Calculated properties

Crystal; Case; Method; Remark; Result
clean NiSi(010) (Pnma setting, b the shortest axis); "N atom (in C6H18N3Sn; bonded to 2 C and Sn) of reacted Sn(NMe2)4 (split into C6H18N3Sn (on Ni and Si) and C2H6N (on Si)), surface coverage 0.44 nm⁻²"; RPBE ΔSCF on r2SCAN+rVV10 geometries; "its lab check passed, but had no case like this; the thin slab distorts; the surface is metastable, as it has a lower form; other products may be lower; a charge-transfer final state, so the main line may lie higher"; core-level N 1s binding energy (from the Fermi level, calibrated to one measured line) 397.99 eV
O(2×1)/W(110) with threefold-hollow adsorption at θ_O = 0.5; "N atom (in C6H18HfN3; bonded to 2 C and Hf, and to W of the surface) of the adsorbed product of the step Hf(NMe2)4 → Hf(NMe2)3* + NMe2*, surface coverage 0.88 nm⁻²"; r2SCAN ΔSCF on r2SCAN+rVV10 geometries; "its lab check passed, but had no case like this; the product may have lower forms"; core-level N 1s binding energy (from the Fermi level, calibrated to one measured line) 398.31 eV
bare Cu2O(111); N atom (bonded to O of the surface) of reacted NF3 (split into NO (with O from the slab, with no bond to the surface) and 3 × F (on Cu)), coverage 0.81 per nm²; HSE06 ΔSCF on r2SCAN+rVV10 geometries; "its lab check passed, but had no case like this; another termination may be more stable; the surface is metastable, as it has a lower form; includes a rearrangement of the slab; other products may be lower; less sure, as electrons probably drifted into a level that the hole pulls down; functionals disagree widely"; core-level N 1s binding energy (from the vacuum level of the adsorbate-free surface, calibrated to one measured line) 408.35 eV
hydroxylated monoclinic ZrO2(-111), with 4.5 bridging OH per nm²; N atom (bonded to 3 Si, and to Zr of the surface) of intact adsorbed trisilylamine, coverage 0.75 per nm²; r2SCAN ΔSCF on r2SCAN+rVV10 geometries; its lab check passed, but had no case like this; core-level N 1s binding energy (from the vacuum level of the adsorbate-free surface, calibrated to one measured line) 402.05 eV